compound & space group & case & functional & Seebeck coefficient S at T = 300 K and doping concentration 1e+18 cm⁻³ [μV K⁻¹] & Seebeck coefficient S at T = 300 K and doping concentration 1e+19 cm⁻³ [μV K⁻¹] & Seebeck coefficient S at T = 300 K and doping concentration 1e+20 cm⁻³ [μV K⁻¹] & Seebeck coefficient S at T = 300 K and doping concentration 1e+21 cm⁻³ [μV K⁻¹] \\
\hline
Ca2Zr7O16 & R-3 & holes & HSE06+SOC & 662 & 464 & 267 & 79 \\